Experimentally, Al2Se3 (wurtzite, P63mc) has a band gap of 3.1 eV (298 K). Within HSE, orthorhombic aluminium selenide (space group Pna2₁) is found to have a theoretical band gap of 1.87 eV.
Within HSE06+D3(BJ), triclinic C₂₄H₁₂B₂N₄S₄ (space group P-1) (at 1.5 gigapascals) is found to have a theoretical band gap of 1.22 eV.
rhombohedral Ni₂Co₂RuSi₁₀ (space group R3m) (at 12 gigapascals) was studied in HSE, where its theoretical band gap equals 0.00 eV.
orthorhombic Cd₃Mg₅ (space group Cmmm) (constrained to the Mg₅Ag₃ lattice) was studied in DFT-LDA, where its theoretical band gap equals 0.00 eV.
tetragonal Ru₄Pt₅Rh (space group P4/mmm) was studied in HSE, where its theoretical band gap equals 0.00 eV.
Within HSE, inverse Heusler CoFe₂Si (space group F-43m) is found to have a theoretical band gap of 0.00 eV.
monoclinic Sn₃Zn₂Pb₃S₈ (space group Cm) (constrained to the Pb₃Cd₂Sn₃S₈ lattice) was studied in DFT-LDA, where its theoretical band gap equals 0.51 eV.
U2PdC2 (space group I4/mmm) was studied in HSE, where its theoretical band gap equals 0.00 eV.
Experiment gives unstrained Sc2Se3 (Fddd) a band gap of 2.13 eV. Within SG4, orthorhombic scandium(III) selenide (space group Fddd) (under biaxial strain of -2% in the (001) plane) (remark: doubtful: the gap is so narrow that the bands may be crossed or inverted) is found to have a theoretical band gap of 0.12 eV.
Within PBE0, orthorhombic HgAg₂SiS₄ (space group Pmn2₁) (under biaxial strain of -1.5% in the (001) plane) is found to have a theoretical band gap of 2.43 eV.
Within B3LYP, monoclinic Bi₃AgO₆ (space group P2/m) is found to have a theoretical band gap of 1.94 eV.
Ta4MoSi3 (space group Cmmm) (at 2 GPa) was studied in r2SCAN-L, where its theoretical band gap equals 0.00 eV.
monoclinic Au₂VNb₃ (space group C2/m) was studied in DFT-LDA, where its theoretical band gap equals 0.00 eV.
orthorhombic Ag₃CrTe₄ (space group Imm2) was studied in GGA-PBEsol, where its theoretical band gap equals 0.00 eV.
Within DD-PBE0, scheelite-type calcium tungsten oxide is found to have a theoretical band gap of 6.43 eV.
orthorhombic FeUS₃ (space group Cmcm) (+2.4% axial strain in the [001] direction) was studied in OFR2, where its theoretical band gap equals 0.00 eV.
Within evGW@r2SCAN, orthorhombic In₂Sr₂Se₅ (space group Ima2) is found to have a theoretical band gap of 1.11 eV.
Within QSGW, trigonal PbSrTeO₆ (space group P312) (constrained to the SrSnTeO₆ lattice) is found to have a theoretical band gap of 5.47 eV.
rhombohedral InKC₂O₆ (space group R-3) was studied in WC, where its theoretical band gap equals 3.43 eV.
Within HSE06+D3, monoclinic C₈H₂Cl₄O₄ (space group C2/m) (at 4.5 gigapascals) is found to have a theoretical band gap of 4.29 eV.
Mo3S2Te4 (space group P3m1) (at 3 GPa) was studied in optPBE-vdW, where its theoretical band gap equals 0.00 eV.
Within OFR2, tetragonal Ag₅CrP (space group P4/mmm) (remark: not the ground state) is found to have a theoretical band gap of 0.00 eV.
trigonal Al₅Mo (space group P321) was studied in HSE, where its theoretical band gap equals 0.00 eV.
monoclinic Ir₃Ag₂Co₂ (space group Cm) (under biaxial strain of -1.6% in the (001) plane) was studied in HSE (remark: doubtful: the cell isn't fully relaxed), where its theoretical band gap equals 0.00 eV.
When Sb2S3 (Pnma) is measured, the band gap is 1.7 eV (antimonite). Within PBE0, stibnite (antimony(III) sulfide) is found to have a theoretical band gap of 2.58 eV.
Within revPBE0, triclinic GaTlLi₂Se₂Te₂ (space group P1) is found to have a theoretical band gap of 1.19 eV.
orthorhombic FeCr₃ (space group Cmcm) (under biaxial strain of -2.4% in the (001) plane) was studied in r²SCAN, where its theoretical band gap equals 0.00 eV.
Within rev-vdW-DF2, tetragonal MnRbSb (space group P4/nmm) is found to have a theoretical band gap of 0.63 eV.
tetragonal PbPd₅Sb (space group P4/mmm) was studied in HSE, where its theoretical band gap equals 0.00 eV.
orthorhombic PtTaSi (space group Pnma) was studied in HSE, where its theoretical band gap equals 0.00 eV.
Measurements on SnPbS2 (Pnma) find an optical gap of 1.05 eV. orthorhombic SnPbS₂ (space group Amm2) was studied in DFT-LDA, where its theoretical band gap equals 0.44 eV.
tetragonal NaCsBr₂ (space group P4/nmm) (+1.5% equibiaxial strain in (001), other strain components zero) was studied in mTASK, where its theoretical band gap equals 8.47 eV.